polar o-ZrO2 with 6.25% of the cations replaced by Al and 1.56% of the O sites left vacant as compensation, (001) film at +1% biaxial strain, one quasi-random Zr30Al2O63 cell; r2SCAN+rVV10 (remark: not checked against measurements); computed band gap (counting any defect levels): 3.99 eV
polar orthorhombic (Pca21) ZrO2 with Gd on 6.25% of the cation sites and compensating vacancies on 1.56% of the O sites, (001) film at 0% biaxial strain, one quasi-random Zr30Gd2O63 cell, uniform polarization reversal with the polar and spacer layers swapping roles; HSE06 on r2SCAN+rVV10 geometries (remark: 4f levels left out); computed band gap (at the transition state): 5.44 eV
wurtzite AlN with Yb on 8.33% of the cation sites, stress-free, one quasi-random Al44Yb4N48 cell; DFT (LDA) (remark: the same calculation in HSE06 missed its lab check; 4f levels left out); computed band gap (counting any defect levels): 3.91 eV
P21/c-phase Hf0.5Zr0.5O2 with an uncompensated oxygen-vacancy concentration of 1.56% of oxygen sites, clamped to the polar phase's (111) plane at 0% biaxial strain, in its own lowest orientation, one quasi-random Hf16Zr16O63 cell; HSE06 on r2SCAN+rVV10 geometries (remark: not checked against measurements; the monoclinic phase is strongly distorted); computed band gap (counting any defect levels): 2.42 eV
Sm-doped m-ZrO2 (P21/c), 6.25 cat% Sm, with 1.56% compensating O vacancies, stress-free, one quasi-random Zr30Sm2O63 cell; DFT-r2SCAN (remark: not checked against measurements; 4f levels left out); computed band gap (counting any defect levels): 4.17 eV
wurtzite-structure ZnO with 50% of its cation sites occupied by Be, stress-free, one quasi-random Zn24Be24O48 cell; HSE06 on r2SCAN+rVV10 geometries (remark: this method missed its lab check); computed band gap (counting any defect levels): 4.37 eV
anatase-structured TiO2, (001) film strained 50% of the way to the lattice of SrRuO3, space group I41/amd; DD-PBE0 on r2SCAN+rVV10 geometries (remark: not checked against measurements); computed band gap: 3.31 eV
rock-salt polymorph of MgO, (001) film clamped to the lattice of NbN, space group I4/mmm; HSE06 on r2SCAN+rVV10 geometries (remark: not checked against measurements); computed band gap: 5.78 eV
antipolar orthorhombic (Pbca) HfO2 doped with 3.12 cat.% Ca, charge-compensated by oxygen vacancies on 1.56% of the O sites, clamped to the polar phase's (111) plane at -3% biaxial strain, in its own lowest orientation, one quasi-random Hf31CaO63 cell; DFT (LDA) (remark: not checked against measurements); computed band gap (counting any defect levels): 3.83 eV
wurtzite-structure GaN with 8.33% of its cation sites occupied by La, (0001) film at +3% biaxial strain, one quasi-random Ga44La4N48 cell, lowest unconstrained path found for polarization reversal in 48 formula units; HSE06 on r2SCAN+rVV10 geometries; computed band gap (at the transition state): 2.48 eV
orthorhombic neodymium gallate (Pnma); HSE06 on r2SCAN+rVV10 geometries (remark: 4f levels left out); computed band gap: 5.69 eV; vs experiment: band gap = 3.8 eV (single crystal)
layered hexagonal (held flat) ZnO with Mg on 66.7% of the cation sites, clamped to the wurtzite phase's (0001) plane at -1% biaxial strain, one quasi-random Mg32Zn16O48 cell; DFT (LDA) (remark: the same calculation in HSE06 missed its lab check); computed band gap (counting any defect levels): 2.73 eV
Mg-doped tetragonal (P42/nmc) HfO2 with Mg on 6.25% of cation sites and compensating vacancies on 3.12% of O sites, clamped to the polar phase's (111) plane at +2% biaxial strain, in its own lowest orientation, one quasi-random Hf30Mg2O62 cell; r2SCAN+rVV10 (remark: not checked against measurements; the tetragonal cell is distorted, and is tetragonal only on average); computed band gap (counting any defect levels): 4.68 eV
5-layer stack of BN in Ab Ba Ac Cb Bc stacking, sites lettered from the bottom, anions in capitals; r2SCAN+rVV10 (remark: not checked against measurements); computed band gap: 4.66 eV
planar-constrained layered hexagonal phase of Al0.67Sc0.33N with 4.17% of the cations replaced by Ti and 4.17% of the anions by C, stress-free, one quasi-random Al30Sc16Ti2C2N46 cell; HSE06 on r2SCAN+rVV10 geometries (remark: this method missed its lab check); computed band gap (counting any defect levels): 2.20 eV
HfO2 (polar orthorhombic, No. 29) doped with Lu and Nb on 3.12% and 3.12% of the cation sites respectively, stress-free, one quasi-random Hf30LuNbO64 cell, uniform polarization reversal with the polar and spacer layers swapping roles; HSE06 on r2SCAN+rVV10 geometries (remark: another path to the same state is lower); computed band gap (at the transition state): 5.10 eV
(La, Ge)-codoped HfO2 in the antipolar Pbca structure (12.5% and 6.25% cation substitution, respectively, with compensating vacancies at 3.12% of O sites), stress-free, one quasi-random Hf26La4Ge2O62 cell; HSE06 on r2SCAN+rVV10 geometries (remark: not checked against measurements); computed band gap (counting any defect levels): 5.40 eV
wz-ZnO, (0001) film at -3% biaxial strain, uniform polarization reversal through the layered hexagonal structure; HSE06 on r2SCAN+rVV10 geometries; computed band gap (at the transition state): 2.85 eV
MoSe2 multilayer (N = 4) with the atomic-plane sequence AbA CaC AbA BcB, sites lettered from the bottom, anions in capitals; optB86b-vdW (remark: not checked against measurements); computed band gap: 0.97 eV
polar o-HfO2 with 3.12% of the cations replaced by Ba and 1.56% of the O sites left vacant as compensation, (001) film at +1% biaxial strain, one quasi-random Hf31BaO63 cell, uniform polarization reversal with the polar and spacer layers swapping roles; HSE06 on r2SCAN+rVV10 geometries; computed band gap (at the transition state): 5.37 eV
zinc blende GaN with Mg on 4.17% of the cation sites and O on 4.17% of the anion sites, stress-free, one quasi-random Ga46Mg2N46O2 cell; DFT-PBEsol (remark: the same calculation in HSE06 missed its lab check); computed band gap (counting any defect levels): 1.63 eV
R3c LiTaO3 with a 180° domain wall on (11-20), the Y wall, at -1% biaxial strain across the polar axis; r2SCAN+rVV10 (remark: not checked against measurements); computed band gap (of a single domain, on the supercell's k-mesh): 4.44 eV; computed band gap (with the walls, on the supercell's k-mesh): 4.09 eV; valence band edge relative to the single-domain value: 0.05 eV; CBM shift with respect to the single domain: -0.29 eV
GaN, layered hexagonal structure, planar layers (constrained), clamped to the wurtzite phase's (0001) plane at -1% biaxial strain; DFT (LDA) (remark: the same calculation in HSE06 missed its lab check); computed band gap: 2.46 eV
tetragonal ZrO2 (P42/nmc) containing 12.5 at.% Ge (cation basis) aggregated on adjacent cation sites, stress-free, Zr28Ge4O64 cell; HSE06 on r2SCAN+rVV10 geometries (remark: not checked against measurements); computed band gap (counting any defect levels): 5.35 eV
6.25 cat.% Y-doped tetragonal Hf0.5Zr0.5O2 (P42/nmc) with 1.56% compensating plus 3.12% uncompensated vacancies on the O sites, stress-free, one quasi-random Hf15Zr15Y2O61 cell; DFT-r2SCAN (remark: not checked against measurements); computed band gap (counting any defect levels): 1.26 eV
wz-GaN:Zn,Hf with 4.17% Zn and 4.17% Hf as percentages of all cation sites, stress-free, one quasi-random Ga44Zn2Hf2N48 cell; HSE06 on r2SCAN+rVV10 geometries (remark: this method missed its lab check); computed band gap (counting any defect levels): 3.11 eV
Y/Mo co-substituted anatase TiO2 with 2 Y and 1 Mo on the Ti sublattice per 8 f.u., lowest arrangement found, stress-free, space group P1; DD-PBE0 on r2SCAN+rVV10 geometries (remark: not checked against measurements; the anatase cell is partly reconstructed); computed band gap: 3.74 eV
Zr-doped wurtzite Al0.75Sc0.25N with Zr on 18.8% of cation sites and charge-compensating vacancies on 6.25% of cation sites, stress-free, one quasi-random Al24Sc12Zr9N48 cell; DFT-HSE06 (remark: this method missed its lab check); computed band gap (counting any defect levels): 3.00 eV
rock salt Al0.75Sc0.25N with Ga on 16.7% of the cation sites, stress-free, one quasi-random Al28Sc12Ga8N48 cell; HSE06 on r2SCAN+rVV10 geometries (remark: this method missed its lab check); computed band gap (counting any defect levels): 3.17 eV
polar o-Hf0.5Zr0.5O2 with 3.12% of the cations replaced by Mg and 1.56% of the O sites left vacant as compensation, (111) film at -3% biaxial strain, one quasi-random Zr16Hf15MgO63 cell; HSE06 on r2SCAN+rVV10 geometries (remark: not checked against measurements); computed band gap (counting any defect levels): 5.31 eV
wurtzite AlN with Y on 50% of the cation sites, stress-free, one quasi-random Al24Y24N48 cell, uniform polarization reversal through the layered hexagonal structure; HSE06 on r2SCAN+rVV10 geometries; computed band gap (at the transition state): 2.23 eV
perovskite CaHfO3, (111) film at 0% biaxial strain, space group P21/c; DD-PBE0 on r2SCAN+rVV10 geometries (remark: not checked against measurements); computed band gap: 6.60 eV